{"formula": "ordered Ba₀.₅Sr₀.₅ZrO₃", "sg": "R3m", "xc": "SevenNet-l3i5 (machine-learned potential)", "Γ-point frequency of the computational cell's topmost phonon branch [cm⁻¹]": 806.7}
{"formula": "Lu₃LaO₄Cl₄", "sg": "I4mm", "xc": "PBE", "Γ-point frequency of the computational cell's topmost phonon branch [cm⁻¹]": 606.9}
{"formula": "zinc-blende aluminum arsenide", "xc": "PBEsol", "Γ-point frequency of the computational cell's topmost phonon branch [cm⁻¹]": 382.7}
{"formula": "zinc-blende indium(III) phosphide", "xc": "PBE+D3(BJ)", "Γ-point frequency of the computational cell's topmost phonon branch [cm⁻¹]": 321.4}